Task: estimate the PBEsol result for ordered Ti1.5Zr1.5MoC4 (#156).
Answer: enthalpy of formation -0.01 eV atom⁻¹

Task: estimate the MACE-MPA-0 (machine-learned potential) result for PdNiSb (#216).
Answer: enthalpy of formation -0.21 eV atom⁻¹

Task: estimate the MS-B86bl result for NiCo2SiGe (P-6m2).
Answer: enthalpy of formation -0.24 eV atom⁻¹

Task: estimate the r2SCAN result for ordered IrIn0.5Ga0.5 (#123).
Answer: DOS near E_F (about ±0.2 eV) 0.293 states/eV per atom

Q: What does PBEsol give for ScZrRuPt (F-43m)?
A: The calculated VBM–CBM gap is 0.00 eV.

Q: What does CAM-B3LYP give for K2NaAu3C6 (C2/m) (remark: doubtful: it includes the strain energy of another functional's geometry)?
A: The NaAuC2–KAuC2 mixing energy (P4/mmm endmembers as reference) is 12.88 meV per atom.

Q: What does PET-OMat-S (machine-learned potential) give for MnFeSn2 (#225)?
A: The enthalpy of formation is 0.34 eV atom⁻¹.

Task: estimate the r2SCAN result for Sr2Sn (#225).
Answer: calculated VBM–CBM gap 0.71 eV

Q: What does MACE-MPA-0 (machine-learned potential) give for ordered AgIn0.5Ga0.5Se0.5Te1.5 (#1) (external pressure of 2 GPa)?
A: The volume per atom is 30.4 Å3/atom.

Task: estimate the RPA@r2SCAN result for WRuNi2 (#119).
Answer: enthalpy of formation -0.01 eV atom⁻¹

Q: What does PBEsol give for LiBiW2O8 (#82)?
A: The volume per atom is 12.7 Å3/atom.

Q: What does PET-OMAD-S (machine-learned potential) give for Cu2ZnGeTe3S (Cm) (+2.4% uniaxial strain along [010])?
A: The lowest zone-centre optic mode frequency (negative when imaginary) is 55.39 cm⁻¹.